DFT-PBEsol predicts that the (101) surface of ScMo2Al4 (space group I4/mmm) (4.1 Å film) has a DOS near E_F (about ±0.2 eV) of 0.791 states/eV per atom.
hybrid DFT (HSE06) gives the neutral Vac_{Hf} defect (11-fold site) in Hf5Sb3 (space group Fmmm) (32-atom host supercell, Hf-rich regime) (remark: doubtful: it includes the strain energy of another functional's geometry) a formation enthalpy of 2.33 eV.
hybrid DFT (HSE06) gives the (10-10) surface of Mg2Ge (space group P-62m) (6.2 Å film) (remark: doubtful) a DOS near E_F (about ±0.2 eV) of 0.483 states/eV per atom.
hybrid DFT (HSE06) gives PdNi2S4 (space group I41/amd) a DOS near E_F (about ±0.4 eV) of 0.371 states/eV per atom.
DFT-PBEsol gives a sheet of Sn2Te3 (space group R-3m) (1-layer slab) a calculated energy gap of 0.00 eV.
rVV10 predicts that CoTeS (space group P3m1) has a lowest optical phonon frequency at Γ (imaginary shown as negative) of 136.4 1/cm.
DFT (r2SCAN) predicts that the Bi_{Si} defect in BC8 silicon (doped with 3.12% bismuth) has a calculated HOMO-LUMO energy gap ΔE_HL of 0.000 eV.
DFT (LDA) gives the Mn_{Ge} defect in A15 Cr3Ge (substitution level 1/8) (remark: doubtful) a total spin moment per cell of 0.688 Bohr magnetons.
r2SCAN+SOC gives the (001) surface plane of Ti3Rh2Pt2 (space group C2/m) (6.3 Å slab) (remark: doubtful: it includes the strain energy of another functional's geometry) a surface energy of 2.08 J/m^2.
hybrid DFT (HSE06) gives the (100) surface plane of Sc2Ga3AlN6 (space group C2/m) (9.1 Å slab) a calculated energy gap of 2.29 eV.
DFT-PBEsol predicts that the (100) surface plane of LaIrZn (space group Pnma) (10.6 Å slab) has a work function Φ of 4.12 eV.
DFT-PBEsol predicts that the Ca_{Y} defect (14-fold site) in Y6AuAg5 (space group P2/m) (substitution level 1/12) has a substitution energy of 0.09 eV.
HISS predicts that the (110) surface of Mg2ZnS2Se (space group Cmc21) (18.0 Å film) has a calculated smallest direct gap of 4.386 eV.
r2SCANh gives NiMoF6 (space group R-3) (remark: doubtful) a calculated largest spacing between adjacent energy levels near the Fermi level of 1.705 eV.
rVV10 predicts that the neutral Vac_{Au} defect (next to 1 F) in Au4FBr3 (space group Cmm2) (vs. pure elements, 32 atoms/cell) has a formation enthalpy of -0.06 eV.
PET-OMat-S+D3(BJ) (machine-learned potential) predicts that SnSiS2Te2 (space group P21) has a formation energy per atom of -0.29 eV per atom.
PET-OMat-S (machine-learned potential) gives a neutral Cu vacancy in Ti5MoCu2 (space group I4/mmm) (32-atom cell, from the pure elements) a formation enthalpy of 1.46 eV.
MACE-MPA-0 (machine-learned potential) gives the Sr_{La} defect in La2Zn3GaGe4 (space group C222) (substitution level 1/6) a substitution energy of 0.39 eV.
hybrid DFT (HSE06) predicts that the (110) surface of WMo9 (space group P4/mmm) (6.6 Å film) has a calculated energy gap of 0.00 eV.
DFT (LDA) gives the Sc_{Ca} defect in CaAl2O4 (monocalcium aluminate) (space group P21/m) (substitution level 1/4) (remark: doubtful: it includes the strain energy of another functional's geometry) a substitution energy of 1.61 eV.
DFT-PBEsol gives the (100) surface plane of Co3Ni8 (space group C2/m) (11.3 Å slab) a work function Φ of 4.81 eV.
r2SCAN+D3(BJ) predicts that the (11-20) surface of Ga2Al2NP3 (space group R3m) (3.7 Å film) has an ionization energy of 6.05 eV.
MS0 gives the neutral Vac_{Rh} defect (next to 6 Rh and 8 Sc) in Sc4Rh5In (space group P4/mmm) (vs. pure elements, 40 atoms/cell) (remark: doubtful: it includes the strain energy of another functional's geometry) a formation enthalpy of 2.72 eV.
PET-OMAD-S (machine-learned potential) predicts that ReAl12 (space group Im-3) has a formation energy per atom of -0.11 eV per atom.
DFT (r2SCAN) predicts that BaYCuSe3 (space group P21/m) (remark: doubtful) has a direction-averaged hole mass m_h (harmonic mean) of 0.919 m_e.
DFT-PBEsol predicts that Ti2InAl (space group P4/mmm) has a volume of 17.1 Å^3/atom.
Stillinger-Weber (force field) predicts that the (010) surface plane of CdHg4Te5 (space group Imm2) (11.5 Å slab) has a surface energy of 0.42 J/m^2.
DFT (r2SCAN) gives Y3Sc3AsS5 (space group Cm) a volume of 20.0 Å^3/atom.
DFT-PBEsol gives the (010) surface plane of K3Na2I5 (space group Immm) (13.7 Å slab) an ionization energy of 5.73 eV.
DFT-PBEsol predicts that MgMnCu2S4 (space group I-42m) has a volume of 18.4 Å^3/atom.
hybrid DFT (HSE06) gives the Ga_{Hg} defect (site 3 of 3) in Hg3Zn5S6Se2 (space group P3m1) (substitution level 1/9) (remark: doubtful: it includes the strain energy of another functional's geometry) a substitution energy of -0.09 eV.
rev-vdW-DF2 predicts that Y8AuGe5 (space group I-4) has a DOS near E_F (about ±0.4 eV) of 0.575 states/eV per atom.